DFT results

[r2SCAN] Zr₃TiN₂ (Amm2): electronic density of states near the Fermi level (within about 0.4 eV) = 0.479 states/eV per atom
[PBEsol] MgIn (P4/mmm), (101) surface, 13.1 Å film: electronic density of states near the Fermi level (within about 0.2 eV) = 0.470 states/eV per atom
[PBE+D3] MgSnN2 (R3m), O substituting for N (next to 3 Mg and 1 Sn), 1 in 14 (remark: doubtful: it includes the strain energy of another functional's geometry): substitution energy E_sub = -3.18 eV
[B3LYP] LiCuO (Cmme): theoretical width of the largest electronic gap close to E_F = 2.893 eV, theoretical highest occupied to lowest unoccupied eigenvalue gap = 2.893 eV